Calculated properties

Ni on Al's site in wurtzite AlN in P63mc (charge -1, spin 1, about Cs symmetry) was studied in PBEsol on HSE06 geometries, where its spin population summed over all Al atoms equals 0.06 electrons, its spin population summed over all N atoms equals 0.49 electrons and its spin population summed over all Ni atoms equals 1.44 electrons.
Within PBEsol on HSE06 geometries, Hf on Al's site next to a vacancy of Al in α-Al2O3 in R-3c (charge -3, spin 1/2, about C1 symmetry) is found to have a spin population summed over all Al atoms of 0.07 electrons, a spin population summed over all Hf atoms of 0.59 electrons and a spin population summed over all O atoms of 0.34 electrons.